Computed values

compound, space group, case, method, remark, result
Na3AsS4, Pmn21, -, DFT (r2SCAN), doubtful: two programs disagree under PBEsol, extinction coefficient at 193 nm 0.808
BaSrAg2Sb2 (barium strontium silver antimonide), P-3m1, "neutral missing silver atom, 24-atom cell, from the pure elements", DFT (r2SCAN), -, defect formation energy 0.59 eV
Sc2PdGa3 intermetallic, P63/mmc, "(10-10) surface, 13.7 Å film", DFT (r2SCAN), -, DOS within ~0.2 eV of EF 0.741 states/eV per atom
TiRh4Zn2Ge, P4/mmm, "neutral Ti-on-Rh antisite, 32-atom cell", DFT (r2SCAN), -, DOS within ~0.4 eV of EF 0.431 states/eV per atom
Ni2PTe2, P63/mmc, "aluminum-on-nickel substitution, 1 in 12", HSE06+D3(BJ), -, DOS within ~0.4 eV of EF 0.354 states/eV per atom
Mg14InBi intermetallic, P4/mmm, "neutral indium antisite on the magnesium site (site 3 of 5), 32-atom cell", SCAN, -, DOS within ~0.4 eV of EF 0.404 states/eV per atom
Cu2Ru10Ir15Co9 intermetallic, P3, far pair, r2SCAN+rVV10, -, DOS within ~0.4 eV of EF 0.975 states/eV per atom; spin polarization near EF -3.02 %; net spin magnetisation per cell 17.86 Bohr magnetons; highest spin magnetic moment among all atomic sites 1.965 Bohr magnetons
MgNbIrNi intermetallic, F-43m, "ruthenium-on-iridium substitution, 1 in 8", hybrid DFT (HSE06), -, energy of substitution 0.67 eV
Hf6PtP2 (hafnium platinum phosphide), P-62m, "(10-10) surface, 6.3 Å film", DFT (r2SCAN), -, DOS within ~0.2 eV of EF 0.990 states/eV per atom
HfZrGe2 (hafnium zirconium germanide), Pmc21, -, DFT-PBEsol, without LO-TO splitting, highest Γ-point phonon frequency 261 cm-1
Nb2Mo3, P4/mmm, "neutral Mo vacancy (site 4 of 4), 40-atom cell", BEEF-vdW, -, DOS within ~0.4 eV of EF 0.714 states/eV per atom
Cd2SeTe, Pmm2, "neutral missing cadmium atom (site 3 of 6), 24-atom cell, from the pure elements", MS0, doubtful: it includes the strain energy of another functional's geometry, defect formation energy 2.40 eV